Calculations on a neutral Ag vacancy in Sc6CoAg2 in Amm2 (27-atom cell) with DFT-r2SCAN yield a largest shift of a host atom of 0.465 Å.
With r2SCAN+rVV10, we obtain for an Au(Ge) center in β-germanium(IV) nitride (1 out of 18) a substitution energy of 7.19 eV.